Calculated properties

| Crystal | Case | Theory | Remark | lg of the substrate-to-substrate uptake rate ratio, W(110) divided by Si3N4, T = 150 °C | lg of the substrate-to-substrate uptake rate ratio, W(110) divided by Si3N4, T = 250 °C | lg of the substrate-to-substrate uptake rate ratio, W(110) divided by Si3N4, T = 350 °C |
|---|---|---|---|---|---|---|
| bare W(110) versus amorphous Si3N4 with 4.3 NH2 and 4.3 NH per nm² | initial uptake of tetraisopropoxohafnium after the inhibitor acetylacetone (enol) (100 Pa; a full layer wherever it stays), precursor at 10 Pa | transition-state theory on r²SCAN+rVV10 (no better than guessing on published processes) | this method missed its lab check on sticking probabilities; first steps on ideal surfaces, not a film's selectivity; one patch of a glass that a learned potential made; the slab has a lower form; this approach missed its lab check on selectivity; uptake on W(110) may be too high | -24.1 | -21.4 | -19.1 |